crystal, symmetry, functional, electron effective mass m* [mₑ]
Ta2Zr2Pb4O13, "P1, No. 1", r2SCAN meta-GGA, 0.41
BiClF8, "P-1, No. 2", r2SCAN+rVV10, 2.10
PaCs3Se8, "I-42m, No. 121", r2SCAN+rVV10, 8.70
CH3Cl3Te, "P2_1/c, No. 14", r2SCAN+rVV10, 1.30
VGaMgO4, "Imma, No. 74", r2SCAN+U, 6.00
C17H26N2O9, P1, r2SCAN+rVV10, 14.00
LiTl2AlF6, Fm-3m, r2SCAN meta-GGA, 0.47
Rb2Zn3F8, C2/m, r2SCAN meta-GGA, 0.54